Calculated properties

formula  space group  method  vib. free energy (50 K) [meV atom⁻¹]  vib. free energy (100 K) [meV atom⁻¹]  vib. free energy (200 K) [meV atom⁻¹]  vib. free energy (298 K) [meV atom⁻¹]  vib. free energy (600 K) [meV atom⁻¹]  vib. free energy (1000 K) [meV atom⁻¹]
AlB2-type YB2  P6/mmm  DFT-r2SCAN  75  74  68  56  -17  -168
tetragonal Ni2TlS2  I4/mmm  DFT-r2SCAN  28  22  -3  -38  -189  -449
rhombohedral Cd4MgS5  R3m  r2SCAN+rVV10  34  29  9  -21  -157  -396
monoclinic CH3KO4S  P21/c  r2SCAN+rVV10  159  157  147  133  62  -75
tetragonal Y4Na5Si4O16F  I-4  DFT-r2SCAN  73  71  62  46  -39  -207
rhombohedral manganese bismuth telluride  R-3m  r2SCAN+rVV10  15  6  -27  -71  -253  -554
orthorhombic K2IrCl5·H2O  Pnma  DFT-r2SCAN  84  80  62  34  -86  -298
K2B2S7  C2/c  DFT-r2SCAN  56  52  38  15  -94  -294
triclinic SrMgCrP2O8  P-1  r2SCAN+U  86  85  77  62  -14  -168
orthorhombic AuLaO3  Pbcm  DFT-r2SCAN  57  54  42  21  -80  -270
L12 CuPd3  -  DFT-r2SCAN  27  23  3  -28  -168  -413
tetragonal Cu2MgY2  P4/mbm  DFT-r2SCAN  24  19  -4  -39  -189  -448